{"compound": "initially bare Al(111), then modified (added O: 7.3 per nm²)", "system": "recoil ejection of Al from the surface, kick along the outward normal to the Al atom, which has 8 Al-Al and 2 Al-O bonds to the surface and lies 0.70 Å below the highest atom, 0.83 nm² cell at 0 K, one trajectory after a recoil of 7.078 eV", "method": "r2SCAN molecular dynamics", "upward displacement of the Al atom at 7.66 fs [Å]": 0.54, "upward displacement of the Al atom at 15.56 fs [Å]": 1.07, "upward displacement of the Al atom at 22.34 fs [Å]": 1.52, "upward displacement of the Al atom at 31.13 fs [Å]": 2.05, "upward displacement of the Al atom at 41.13 fs [Å]": 2.59, "upward displacement of the Al atom at 50.77 fs [Å]": 3.03}